{"formula": "In4GaAlNP5", "sg": "Cm", "xc": "DFT (PBEsol)", "volume [Å³ per atom]": 21.9}
{"formula": "Ta3C2P", "sg": "P6_3/mmc", "xc": "DFT (r2SCAN)", "density of states within about 0.4 eV of the Fermi level [states/eV per atom]": 0.344}
{"formula": "nickel monosilicide", "sg": "P2_13", "case": "lattice parameters set to NiGe values", "xc": "DFT (PBEsol)", "lowest optical phonon at the zone centre (negative if imaginary) [cm⁻¹]": 81.14}
{"formula": "WMo3N4", "sg": "Pmm2", "xc": "mBEEF", "computed band gap [eV]": 0.00}
{"formula": "NaCa2SbO", "sg": "P4/mmm", "xc": "WC", "volume [Å³ per atom]": 20.9}
{"formula": "YRu2GeSi", "sg": "I4mm", "case": "+1% biaxial strain in the (001) plane", "xc": "r2SCAN+SOC", "volume [Å³ per atom]": 17.3}
{"formula": "CdZn3Se4", "sg": "P-4m2", "case": "biaxial ε_∥ = +1.5%, (110) plane", "xc": "DFT (r2SCAN)", "remark": "without LO-TO splitting", "highest zone-center phonon frequency [cm⁻¹]": 229}
{"formula": "LuCoZn", "sg": "Imma", "xc": "MGGAC", "density of states within about 0.2 eV of the Fermi level [states/eV per atom]": 0.556}
{"formula": "HgBe4SSe4", "sg": "R3m", "xc": "hybrid DFT (HSE06)", "computed smallest direct gap [eV]": 1.572}
{"formula": "chromium dioxide", "sg": "Pa-3", "xc": "HISS", "net magnetic moment [μB per atom]": 0.67, "observed": "CrO2 (P42/mnm): saturation moment per atom = 0.69 μB (0 K)"}
{"formula": "In5P3Sb2", "sg": "I-4m2", "xc": "M06", "computed smallest direct gap [eV]": 0.627}
{"formula": "Y3CoAl3Sn2", "sg": "P-62m", "xc": "MACE-MPA-0 (machine-learned potential)", "bulk modulus [GPa]": 79}
{"formula": "Hf2Pt2GeSn", "sg": "R3m", "xc": "PET-MAD-S 1.6 (machine-learned potential)", "lowest optical phonon at the zone centre (negative if imaginary) [cm⁻¹]": 64.91}
{"formula": "zircon-type scandium phosphate", "xc": "DFT (PBEsol)", "highest zone-centre vibration of the computed cell [cm⁻¹]": 1063}
{"formula": "Sr2Co3Ge", "sg": "R-3m", "xc": "DFT (PBEsol)", "lowest optical phonon at the zone centre (negative if imaginary) [cm⁻¹]": -74.02}
{"formula": "La6InAgZn4", "sg": "I4/mmm", "case": "-2.4% uniaxial strain along [001]", "xc": "DFT (r2SCAN)", "volume [Å³ per atom]": 27.3}
{"formula": "CrAu4", "sg": "I4/m", "xc": "DFT (r2SCAN)", "remark": "not the ground state", "volume [Å³ per atom]": 17.1}
{"formula": "Ba4AsSe2I", "sg": "P2/m", "xc": "DFT (r2SCAN)", "lowest optical phonon at the zone centre (negative if imaginary) [cm⁻¹]": 48.43}
{"formula": "Be3HgTe4", "sg": "P-43m", "case": "biaxial ε_∥ = +1.5%, (110) plane", "xc": "DFT (PBEsol)", "remark": "without LO-TO splitting", "highest zone-center phonon frequency [cm⁻¹]": 469}
{"formula": "RhAlI6", "sg": "C2", "xc": "rVV10", "volume [Å³ per atom]": 34.4}
{"formula": "Sr2ZnO2Br2", "sg": "C2/m", "xc": "MACE-MPA-0 (machine-learned potential)", "volume [Å³ per atom]": 22.4}
{"formula": "Ti3MoNi2", "sg": "P4/mmm", "xc": "PET-OMat-S (machine-learned potential)", "volume [Å³ per atom]": 14.4}
{"formula": "La2Ru3Co", "sg": "R-3m", "xc": "BLYP", "net magnetic moment [μB per atom]": 0.13}
{"formula": "IrAg2Cu3", "sg": "P2/m", "xc": "HSE12s", "density of states within about 0.2 eV of the Fermi level [states/eV per atom]": 0.386}